Calculated properties

NbNiCuAl (P63mc), on the lattice of ZrNiCuAl
functional: r2SCAN+rVV10
DOS near E_F (about ±0.2 eV): 0.563 states/eV per atom

trigonal Al8YSc3 (#156)
functional: PET-OMat-S (machine-learned potential)
G_H: 64.96 GPa
polycrystalline Young's modulus (Hill): 154.9 GPa
elastic modulus C11: 176.1 GPa
elastic modulus C12: 35.41 GPa
elastic modulus C13: 43.30 GPa
elastic modulus C33: 158.3 GPa

tetragonal Cu3Ni (#139)
functional: DFT (r2SCAN)
ρ(300 K): 2.3 μΩ·cm
experiment: Cu0.75Ni0.25 (alloy, Fm-3m): resistivity = 30.6 μΩ cm (polycrystal, 293 K, annealed, nominal composition)

Heusler Co2TiGe, cell parameters taken from TiCo2Si
functional: WC
net magnetization: 0.50 μB/atom
experiment: unstrained Co2TiGe (L2_1, Fm-3m): saturation moment per atom = 0.485 μB